{"compound": "Ba1 O6 Pb1 Sn2", "space_group": "Amm2, orthorhombic", "system": "(001) in-plane biaxial strain of -1%", "method": "DFT (PBEsol)", "remark": "doubtful", "directionally averaged hole effective mass (harmonic mean) [m_0]": 1.369}
{"compound": "Zn5S4Se", "space_group": "Immm", "method": "MACE-MPA-0 (machine-learned potential)", "ΔH_f [eV/atom]": -0.5}
{"compound": "Al3 As6 Ga2 In1", "space_group": "P31m, trigonal", "method": "r²SCAN+D3(BJ)", "ΔH_f [eV/atom]": -0.5}
{"compound": "PbSnSSe", "space_group": "Amm2", "system": "at 6 GPa", "method": "r2SCAN meta-GGA", "a-axis lattice constant [angstrom]": 4.144, "b [angstrom]": 4.088, "c-axis length [angstrom]": 11.27, "density ρ [g cm⁻³]": 7.598, "average nearest-neighbor distance ⟨d_NN⟩ [angstrom]": 2.684, "smallest first-neighbour distance of lead [angstrom]": 2.758}